Computed values

1. BaMg3GeN4 in P-1: HSE06 computed band-gap energy 3.69 eV
2. NiGeP in P2_1/c, (1 0 -1) slab, slab: large: r²SCAN r²SCAN adsorption energy of C 3.27 eV, r²SCAN adsorption energy of O 0.45 eV, E_ads(C) − E_ads(O) (r2SCAN) 2.821 eV
3. SrCoSi in P4/nmm, (0 0 1) slab: RPBE OH adsorption energy (RPBE) -1.44 eV, adsorption energy of atomic chlorine at the GGA-RPBE level -2.63 eV, RPBE adsorption energy difference ΔE_Cl − ΔE_OH -1.186 eV
4. Be2Sn2As3P in C2, substitutional S on the P site: the study of a defect in HSE06 (with r2SCAN's lattice and size correction) donor level below the CBM (HSE06) 0.17 eV, HSE06 defect acceptor level above the VBM 1.27 eV, deepest defect level from the nearest band edge (HSE06) 0.17 eV
5. Sc5O6 in C2/m: r2SCAN+rVV10 E_form -3.49 eV atom⁻¹
6. Rb2CdSiSe4 in I-42m: r2SCAN+rVV10 average volume per atom 28.6 Å3/atom
7. CdGa4Sb4Te in R3m, (11-23) surface: r2SCAN+rVV10 specific surface energy 0.72 J/m²
8. Y2CSe in R-3m, (10-14) slab: the study of adsorption in HSE06 (starting from r2SCAN's structures) ΔE_ads(CO) at the HSE06 level -2.21 eV